Simulation summary

orthorhombic Al1 B2 W2 in Cmmm, orthorhombic, (130)-oriented surface; PBEsol; electron work function: 4.94 eV
orthorhombic Ca3 Mo1 O5 in Cmcm, orthorhombic; r²SCAN+U; calculated min. direct gap: 0.55 eV
triclinic B1 O5 Ru1 Y1 in P1̄, triclinic; r2SCAN; volumetric mass density: 5.58 g cm⁻³; formation energy ΔE_cp relative to the most competing phases: 116 meV atom⁻¹; cohesion energy: 6.29 eV/atom
monoclinic Ag4 K2 S3 in C2/m, monoclinic; r²SCAN+rVV10; bulk modulus: 42 GPa
C15b YMgNi₄; r2SCAN; volumetric mass density: 6.90 g cm⁻³; formation energy ΔE_cp relative to the most competing phases: -41 meV atom⁻¹; cohesion energy: 4.41 eV/atom; density of states at the Fermi level: 0.60 per eV per atom
orthorhombic copper metasilicate in Amm2, orthorhombic; r²SCAN+U+rVV10; bulk modulus: 89 GPa
orthorhombic O6 Tc1 Ti2 in Imm2, orthorhombic, (201)-oriented surface; r2SCAN; surface formation energy: 1.07 J m-2
orthorhombic O5 Ru2 Zn2 in Pmn2₁, orthorhombic; r2SCAN; magnetization M: 0.01 μB/atom